- ordered In0.2Al0.8Sb in I-4m2, (100) face, 6.6-Å-thick slab: HSE06 E_vac − E_CBM 4.68 eV
- VRh2Pt in Ama2, (100) surface, 8.6 Å film: r²SCAN density of states N(E) averaged over approximately E_F ± 0.2 eV 1.065 states/eV per atom
- NbSnPt2S8 in C2/m, neutral S vacancy (site 3 of 4), 24-atom cell, from the pure elements: rVV10 E_form 2.11 eV
- ScTiP in P4/nmm, (100) surface, 13.0 Å film: r²SCAN workfunction 3.76 eV
- HfSnS3Se in P3m1, P substituting for S (site 4 of 6), 1 in 18: HISS computed occupied-unoccupied gap 1.060 eV, total spin magnetic moment of the cell 1 Bohr magnetons, largest local magnetic moment (spin contribution) 0.502 Bohr magnetons
- La3Ti4O12 in Amm2, neutral V_La (site 3 of 3), vs. pure elements, 38 atoms/cell: r²SCAN E_form 6.88 eV
- MgH4O2Br2 in C2/m: PBEsol unit-cell edge length a 9.277 Å, cell parameter along the c axis 3.879 Å
- HgO in P3_221, Mn_Hg, sublattice concentration 1/12: rVV10 (remark: doubtful: the moment doesn't fit the electron count, so bands are partly filled on this k-mesh) total spin magnetic moment of the cell 3.872 Bohr magnetons, largest local magnetic moment (spin contribution) 3.087 Bohr magnetons